Computed values

r2SCAN on HSE06 geometries gives the (La_Hf–Hᵢ) defect complex in ferroelectric orthorhombic hafnium dioxide (charge +1, spin 1/2, about C1 symmetry, nucleus: O with 1 O at 2.07 Å and 4 Hf at 2.21 to 2.29 Å, 2.07 Å from the atom with the most spin) (remark: a lower, rearranged state exists; the electron may be partly the host's own; in a test radical the isotropic part was over 25% off the all-electron value) a ¹⁷O A_iso of -84.4 MHz and a ¹⁷O dipolar hyperfine coupling T (A∥ = a_iso + 2T) of -62.3 MHz.